Crystal & Symmetry & Functional & Shear modulus (Hill average) [GPa] & Young's modulus (Hill average) [GPa] & Elastic constant C11 [GPa] & Elastic constant C12 [GPa] & Elastic constant C13 [GPa] \\
\hline
Al$_2$AsP & P3m1, no. 156 & DFT-PBEsol & 42.59 & 108.4 & 144.5 & 51.29 & 42.05 \\